DFT results

Task: estimate the r2SCAN result for Pd2DySi2 (I4/mmm).
Answer: crystal density 8.48 g/cc, energy above the lowest-energy combination of other phases -68 meV/atom and DOS(E_F) 0.42 per eV per atom

Task: estimate the HSE06 result for CrCa3N4 (Pmn2_1).
Answer: formation enthalpy -0.77 eV atom⁻¹

Task: estimate the r²SCAN+rVV10 result for ZnCu2BaSe3 (P4_2/mmc).
Answer: crystal density 5.87 g/cc, energy above the lowest-energy combination of other phases 156 meV/atom and crystal binding energy relative to isolated atoms 3.74 eV atom⁻¹

Q: What does r²SCAN+U give for MoNi12Ca7O32 (P1) (remark: the magnetic order is undecided)?
A: The net spin moment is 0.08 μB/atom.

Task: estimate the HSE06 result for GaSmTe2 (R-3m) (remark: 4f levels left out).
Answer: calculated smallest direct gap 1.43 eV and calculated E_g^SOC 0.27 eV

Q: What does HSE06 give for SrCd3O4 (Cmmm)?
A: The calculated smallest direct gap is 1.43 eV, the crystal density is 7.29 g/cc and the energy above the lowest-energy combination of other phases is 20 meV/atom.

Task: estimate the r²SCAN+U result for Ti8Ga7AsF48 (P-1) (remark: the magnetic order is undecided).
Answer: net spin moment 0.12 μB/atom

Task: estimate the r²SCAN+rVV10 result for monoclinic WCaSr2O6.
Answer: shear elastic modulus 66 GPa and modulus of elasticity 170 GPa

Task: estimate the r2SCAN result for HfGdB4 (P6/mmm).
Answer: formation enthalpy -0.82 eV atom⁻¹

Task: estimate the r2SCAN result for Au2GeO3 (P212121).
Answer: formation enthalpy -0.70 eV atom⁻¹

Q: What does r2SCAN give for AlFeHf (Cmcm)?
A: The calculated energy gap is 0.00 eV.

Task: estimate the r²SCAN+rVV10 result for Er2Ti2O7 (Fd-3m) (remark: 4f levels left out).
Answer: calculated energy gap 3.28 eV

Task: estimate the r²SCAN+rVV10 result for ZnCu2SiSe4 (I-4).
Answer: formation enthalpy -0.48 eV atom⁻¹

Q: What does r²SCAN+U+rVV10 give for V2TiO4(011) (P-1)?
A: The surface energy is 1.59 J/m^2.

Q: What does HSE06 give for ScNaP2S6 (P-31c)?
A: The calculated smallest direct gap is 3.61 eV, the crystal density is 2.11 g/cc and the energy above the lowest-energy combination of other phases is 22 meV/atom.

Q: What does r2SCAN give for InZn3CuS5 (P1)?
A: The net spin moment is 0.00 μB/atom.